Computed values

We ran DFT-PBEsol on Nb6CoCu [Pm-3, no. 200] (uniaxial [001] strain of -1.6%) and found that its volume is 15.8 Å^3/atom.
We ran PBE+D3(BJ) on ZrReSe4 [P-6m2, no. 187] and found that its volume is 21.8 Å^3/atom.